When tetragonal lanthanum oxychloride (+3% biaxial strain parallel to (001)) is calculated with CHGNet 0.3.0+D3(BJ) (machine-learned potential), the E_strained − E_unstrained is 7.908 meV per atom and the mean biaxial stress (tension positive) is 2.157 GPa.